Relaxed structures from a DFT study of Ag at the Σ5 (210)[001] symmetric tilt grain boundary in bcc W

They can include metastable forms and reference structures, such as a clean host or a free molecule. Learned potentials proposed many of the starting structures, and made any amorphous part.

A bicrystal and its third vector (AgW145), relaxed in r2SCAN:
146
Lattice="12.6759 0 0.0105 0 7.0861 -0.0015 0.0218 -0.0056 26.4806" pbc="T T T"
W 3.175 1.661 0.006
W 10.779 1.755 0.137
W 0.673 1.753 0.319
W 5.539 4.137 1.034
W 2.363 4.175 1.058
W 8.75 4.18 1.05
W 11.904 4.213 1.064
W 7.128 6.473 1.426
W 4.012 6.428 1.461
W 10.295 6.395 1.511
W 0.828 6.363 1.565
W 5.559 1.446 2.302
W 8.789 1.419 2.39
W 2.381 1.399 2.486
W 11.903 1.385 2.521
W 0.8 3.534 3.14
W 3.964 3.548 3.106
W 10.338 3.548 3.12
W 7.156 3.55 3.091
W 5.566 5.704 3.708
W 8.735 5.696 3.739
W 2.396 5.684 3.77
W 11.904 5.681 3.785
W 0.813 0.698 4.533
W 3.99 0.704 4.485
W 7.148 0.708 4.456
W 10.314 0.703 4.508
W 2.396 2.838 5.243
W 5.567 2.843 5.186
W 8.735 2.842 5.203
W 11.906 2.839 5.259
W 0.814 4.971 5.921
W 3.982 4.968 5.883
W 7.148 4.972 5.867
W 10.319 4.971 5.895
W 5.564 0.009 6.582
W 8.732 0.008 6.597
W 2.4 7.084 6.637
W 11.906 7.083 6.648
W 3.984 2.119 7.335
W 7.149 2.122 7.307
W 10.317 2.12 7.343
W 0.814 2.12 7.359
W 2.402 4.245 8.026
W 11.901 4.245 8.035
W 5.566 4.251 7.976
W 8.733 4.252 7.984
W 3.976 6.385 8.729
W 7.148 6.393 8.696
W 10.326 6.386 8.737
W 0.814 6.386 8.788
W 2.398 1.389 9.526
W 5.567 1.405 9.454
W 8.731 1.404 9.461
W 11.905 1.388 9.537
W 0.814 3.543 10.142
W 4.007 3.544 10.113
W 10.293 3.544 10.119
W 7.148 3.555 10.092
W 5.576 5.7 10.73
W 8.722 5.699 10.736
W 2.493 5.66 10.851
W 11.81 5.656 10.865
W 3.934 0.685 11.72
W 7.15 0.721 11.656
W 10.367 0.683 11.731
Ag 0.811 0.564 12.2
W 5.582 2.893 12.17
W 8.714 2.894 12.172
W 2.429 2.971 12.189
W 11.872 2.979 12.192
W 7.135 5.33 12.91
W 4.606 5.365 13.167
W 9.656 5.367 13.183
W 2.1 5.284 13.458
W 12.16 5.294 13.481
W 0.808 2.86 14.312
W 3.95 2.877 14.289
W 7.148 2.94 14.267
W 10.346 2.877 14.291
W 5.599 0.617 14.688
W 8.696 0.621 14.691
W 2.423 0.683 14.842
W 11.871 0.688 14.851
W 7.148 5.626 15.525
W 3.942 5.663 15.681
W 10.347 5.666 15.693
W 0.809 5.708 15.763
W 5.552 3.525 16.335
W 8.744 3.525 16.338
W 2.375 3.54 16.372
W 11.917 3.543 16.376
W 7.148 1.37 16.945
W 0.807 1.404 17.049
W 3.976 1.387 17.003
W 10.317 1.389 17.01
W 5.567 6.37 17.712
W 8.728 6.371 17.718
W 2.393 6.374 17.774
W 11.899 6.374 17.781
W 7.148 4.235 18.425
W 0.807 4.238 18.509
W 3.977 4.237 18.464
W 10.316 4.238 18.475
W 5.567 2.108 19.12
W 8.73 2.11 19.126
W 2.393 2.109 19.155
W 11.898 2.11 19.161
W 7.15 7.07 19.824
W 0.805 7.081 19.904
W 3.979 7.074 19.857
W 10.315 7.077 19.869
W 2.392 4.956 20.602
W 5.565 4.957 20.565
W 8.731 4.958 20.575
W 11.9 4.957 20.61
W 3.981 2.826 21.246
W 7.149 2.829 21.216
W 0.807 2.831 21.299
W 10.313 2.828 21.269
W 5.565 0.686 21.948
W 2.385 0.691 22.001
W 8.737 0.69 21.965
W 11.9 0.696 22.022
W 3.981 5.673 22.714
W 7.149 5.668 22.691
W 10.315 5.684 22.734
W 0.806 5.693 22.777
W 5.578 3.522 23.343
W 2.41 3.536 23.378
W 8.714 3.535 23.356
W 11.893 3.539 23.388
W 3.995 1.388 24.003
W 7.151 1.372 23.958
W 10.264 1.405 24.085
W 0.814 1.434 24.187
W 5.549 6.353 24.92
W 2.366 6.418 25.024
W 8.756 6.381 24.96
W 11.923 6.458 25.053
W 0.834 4.125 25.447
W 4.015 4.163 25.424
W 7.149 4.198 25.416
W 10.3 4.172 25.427
W 5.719 1.739 26.167
W 8.294 1.738 26.333

A bicrystal and its third vector (W146), relaxed in r2SCAN:
146
Lattice="12.676 0 0 0 7.0861 0 0 0 26.4659" pbc="T T T"
W 3.169 1.665 0
W 10.771 1.755 0.142
W 0.668 1.752 0.317
W 5.544 4.136 1.034
W 2.364 4.175 1.057
W 8.753 4.184 1.052
W 11.907 4.212 1.065
W 7.131 6.47 1.429
W 4.012 6.429 1.458
W 10.299 6.395 1.516
W 0.83 6.363 1.567
W 5.563 1.444 2.296
W 8.792 1.417 2.392
W 2.384 1.398 2.482
W 11.905 1.383 2.521
W 0.801 3.532 3.139
W 3.968 3.547 3.104
W 10.341 3.547 3.122
W 7.161 3.55 3.091
W 5.571 5.703 3.705
W 8.739 5.696 3.744
W 2.398 5.683 3.77
W 11.907 5.679 3.789
W 0.815 0.698 4.535
W 3.993 0.701 4.482
W 7.152 0.707 4.458
W 10.317 0.701 4.512
W 2.399 2.836 5.239
W 5.57 2.84 5.183
W 8.741 2.839 5.208
W 11.907 2.839 5.262
W 0.815 4.967 5.917
W 3.985 4.967 5.883
W 7.153 4.969 5.87
W 10.323 4.97 5.901
W 5.57 0.005 6.578
W 8.738 0.003 6.603
W 2.4 7.083 6.63
W 11.908 7.081 6.654
W 3.985 2.116 7.332
W 7.153 2.119 7.316
W 10.323 2.119 7.35
W 0.815 2.117 7.363
W 2.403 4.247 8.025
W 5.569 4.247 7.971
W 8.737 4.25 7.994
W 11.908 4.246 8.05
W 3.979 6.385 8.721
W 7.153 6.389 8.698
W 0.814 6.379 8.775
W 10.331 6.385 8.751
W 5.569 1.407 9.444
W 2.401 1.39 9.489
W 8.736 1.403 9.463
W 11.909 1.383 9.528
W 0.823 3.536 10.142
W 4.003 3.539 10.111
W 10.306 3.539 10.129
W 7.139 3.554 10.094
W 5.567 5.703 10.712
W 2.454 5.669 10.841
W 8.722 5.688 10.751
W 11.901 5.642 10.937
W 3.961 0.691 11.717
W 7.168 0.723 11.666
W 0.793 0.616 11.804
W 10.35 0.657 11.775
W 2.415 2.902 12.181
W 5.569 2.874 12.168
W 8.702 2.911 12.176
W 11.882 2.95 12.199
W 7.006 5.334 12.916
W 4.433 5.331 13.091
W 9.507 5.421 13.233
W 1.905 5.331 13.375
W 12.008 5.334 13.55
W 0.769 2.874 14.298
W 3.923 2.902 14.285
W 7.132 2.95 14.267
W 10.312 2.911 14.29
W 5.544 0.616 14.662
W 2.377 0.691 14.749
W 8.663 0.657 14.691
W 11.845 0.723 14.8
W 7.113 5.642 15.529
W 3.884 5.669 15.625
W 10.292 5.688 15.715
W 0.771 5.703 15.754
W 5.515 3.536 16.324
W 8.708 3.539 16.337
W 2.335 3.539 16.355
W 11.875 3.554 16.372
W 7.105 1.383 16.938
W 0.769 1.407 17.022
W 3.937 1.39 16.976
W 10.278 1.403 17.003
W 2.359 6.385 17.745
W 5.524 6.379 17.69
W 8.683 6.385 17.715
W 11.861 6.389 17.768
W 3.935 4.247 18.441
W 7.106 4.246 18.416
W 0.769 4.247 18.495
W 10.277 4.25 18.472
W 2.353 2.116 19.134
W 5.523 2.117 19.103
W 8.691 2.119 19.116
W 11.861 2.119 19.15
W 3.938 7.083 19.836
W 7.106 7.081 19.811
W 0.768 0.005 19.887
W 10.276 0.003 19.863
W 5.523 4.967 20.549
W 2.353 4.967 20.583
W 8.691 4.97 20.564
W 11.861 4.969 20.596
W 3.939 2.836 21.227
W 7.107 2.839 21.204
W 0.768 2.84 21.283
W 10.273 2.839 21.258
W 5.523 0.698 21.931
W 2.345 0.701 21.984
W 8.697 0.701 21.954
W 11.862 0.707 22.008
W 3.94 5.683 22.696
W 7.107 5.679 22.677
W 10.275 5.696 22.722
W 0.767 5.703 22.761
W 5.537 3.532 23.327
W 8.673 3.547 23.344
W 2.37 3.547 23.362
W 11.853 3.55 23.375
W 7.109 1.383 23.945
W 3.954 1.398 23.984
W 10.222 1.417 24.074
W 0.775 1.444 24.17
W 5.508 6.363 24.899
W 8.715 6.395 24.95
W 2.326 6.429 25.008
W 11.882 6.47 25.037
W 0.794 4.136 25.432
W 3.974 4.175 25.408
W 7.107 4.212 25.401
W 10.261 4.184 25.414
W 5.67 1.752 26.149
W 8.243 1.755 26.324
